| formula | space group | method | formation energy [eV/atom] |
|---|---|---|---|
| InAl₄P₄Sb | R3m, #160 | DFT (PBEsol) | -0.36 |